First-principles data

When Zr<sub>4</sub>As<sub>3</sub>P (#164) is calculated with r2SCAN meta-GGA, the spectral position of the reflectivity minimum is 440 nm and the reflectance at the local minimum of the reflection spectrum is 39 %. We ran r2SCAN meta-GGA on NiAs-type RhBi and found that its spectral position of the reflectivity minimum is 440 nm and its reflectance at the local minimum of the reflection spectrum is 41 %. When Y<sub>3</sub>RhPt<sub>2</sub>Al<sub>2</sub>Sn (#38) is calculated with r2SCAN meta-GGA, the spectral position of the reflectivity minimum is 480 nm and the reflectance at the local minimum of the reflection spectrum is 45 %. We ran r2SCAN meta-GGA on BaSn<sub>2</sub> (#227) and found that its spectral position of the reflectivity minimum is 460 nm and its reflectance at the local minimum of the reflection spectrum is 49 %. When Sr<sub>4</sub>Mg<sub>3</sub>Ga<sub>2</sub> (#12) is calculated with r2SCAN meta-GGA, the spectral position of the reflectivity minimum is 440 nm and the reflectance at the local minimum of the reflection spectrum is 49 %. When CaCoGe<sub>2</sub> (#63) is calculated with r2SCAN meta-GGA, the spectral position of the reflectivity minimum is 480 nm and the reflectance at the local minimum of the reflection spectrum is 35 %. When MgCu2Ga (Fm-3m) is calculated with r2SCAN meta-GGA, the spectral position of the reflectivity minimum is 700 nm and the reflectance at the local minimum of the reflection spectrum is 27 %. We ran r2SCAN meta-GGA on WCr<sub>4</sub>Ga (#216) and found that its spectral position of the reflectivity minimum is 570 nm and its reflectance at the local minimum of the reflection spectrum is 58 %.